Task: estimate the r2SCAN meta-GGA result for the (100) surface of Y3Ir in Pnma (3.6 Å film).
Answer: surface energy σ 1.28 J/m²

Q: What does SevenNet-l3i5 (machine-learned potential) give for a neutral O vacancy (site 2 of 2) in La2Hf3O9 in I23 (28-atom cell, from the pure elements)?
A: The energy of formation is 5.89 eV.

Q: What does DFT (PBEsol) give for the (1 0 0) face of NdY3S6 in P21/m (10.3 Å film)?
A: The largest atomic spin magnetic moment is 3.039 μB.

In experiments on WTe2 (1T', 6-layer polytype), the band gap is 0.06 eV (quantum spin Hall monolayer on bilayer graphene/6H-SiC, ARPES).
Q: What does rev-vdW-DF2 give for an I-for-Te substitution in 2H-tungsten ditelluride in P63/mmc (1 in 16)?
A: The calculated largest energy gap near the Fermi level is 0.501 eV and the calculated E_gap (HOMO-LUMO) is 0.000 eV.

Q: What does HISS give for the (1 0 0) face of Ti3GaC in P4/mbm (8.7 Å film) (remark: doubtful: it includes the strain energy of another functional's geometry)?
A: The surface energy σ is 2.50 J/m².

Q: What does DFT (PBEsol) give for a neutral N vacancy (site 4 of 6) in BaWN3 in P1 (30-atom cell, from the pure elements)?
A: The energy of formation is 2.43 eV.

Q: What does r2SCAN+D4 give for a neutral S-on-Ag antisite in AgCuPS4 in I-4 (35-atom cell, from the pure elements) (remark: doubtful: it includes the strain energy of another functional's geometry)?
A: The energy of formation is 1.44 eV.

Task: estimate the r2SCAN meta-GGA result for PtPd2Ag6 in C2/m.
Answer: cell parameter a 8.981 angstrom, cell parameter along the b axis 4.051 angstrom, c 8.552 angstrom, volumetric mass density 11.87 g/cm³, average nearest-neighbor distance 2.831 angstrom and ∠(a, c) of the conventional cell 108.3 deg

Q: What does DFT (PBEsol) give for Y3AsS2 in Immm?
A: The density of electronic states g(E) within roughly 0.4 eV on either side of the Fermi level is 0.363 states/eV per atom.

Q: What does HISS give for a neutral Ga vacancy in Sc2NiGa in P4/mmm (32-atom cell)?
A: The density of electronic states g(E) within roughly 0.4 eV on either side of the Fermi level is 0.436 states/eV per atom.

Task: estimate the WC result for the (11-20) face of CoAg2Cu3 in P-3m1 (8.0 Å film).
Answer: density of electronic states g(E) within roughly 0.2 eV on either side of the Fermi level 0.635 states/eV per atom, spin polarization near the Fermi level -38.42 % and largest atomic spin magnetic moment 1.806 μB

Q: What does MACE-MPA-0 (machine-learned potential) give for a Rb-for-K substitution in potassium hydrogen sulfide in R3m (1 in 12)?
A: The substitution energy is 0.04 eV.

Task: estimate the r2SCAN meta-GGA result for Ni5PdAgBi in Amm2.
Answer: average volume per atom 13.5 A^3/atom

Task: estimate the r2SCAN meta-GGA result for a Cl-for-O substitution (next to 1 H and 1 Se) in potassium hydrogen selenite in P-1 (1 in 12) (remark: doubtful).
Answer: calculated largest energy gap near the Fermi level 2.263 eV

Task: estimate the HSE06 hybrid DFT result for Al2TaNbO8 in Cm.
Answer: calculated largest energy gap near the Fermi level 5.324 eV and calculated E_gap (HOMO-LUMO) 5.324 eV

Q: What does DFT-LDA give for Cd4MnS4Se in I-4?
A: The calculated largest energy gap near the Fermi level is 0.333 eV and the calculated E_gap (HOMO-LUMO) is 0.333 eV.

Task: estimate the LDA (VWN) result for the (110) surface of In3Ga2Sn2 in C2/m (9.1 Å film) (remark: doubtful: it includes the strain energy of another functional's geometry).
Answer: surface energy σ 0.51 J/m²

Q: What does HSEsol give for the (0 1 0) face of La3Pt2NiZnSn2 in Amm2 (6.5 Å film)?
A: The work function is 2.41 eV.

Q: What does optPBE-vdW give for a N-for-As substitution in chalcopyrite cadmium germanium arsenide (1 in 16) (remark: doubtful: it includes the strain energy of another functional's geometry)?
A: The substitution energy is 1.06 eV.

Q: What does r2SCAN+rVV10 give for a Pb-for-In substitution (next to 2 In and 8 Sb) in In6AsSb5 in P4mm (1 in 12)?
A: The substitution energy is 0.08 eV.

Q: What does DFT (PBEsol) give for the (0 1 0) face of CrRh5 in Cmmm (16.8 Å film)?
A: The calculated VBM–CBM gap is 0.00 eV.

Task: estimate the r2SCANh result for neutral O at an interstitial site in In3Ga2Sb5 in Cm (30-atom cell).
Answer: calculated largest energy gap near the Fermi level 0.598 eV and calculated E_gap (HOMO-LUMO) 0.598 eV

Q: What does GAM give for B substituting for S (site 3 of 3) in Pt2S3 in C2/m (1 in 18)?
A: The density of electronic states g(E) within roughly 0.4 eV on either side of the Fermi level is 0.206 states/eV per atom.

Task: estimate the r2SCAN meta-GGA result for Ru8Si3Ge in Pm.
Answer: density of electronic states g(E) within roughly 0.4 eV on either side of the Fermi level 0.763 states/eV per atom and ΔE_mix vs. Pnma Ru2Si and Pnma Ru2Ge 3.943 meV/atom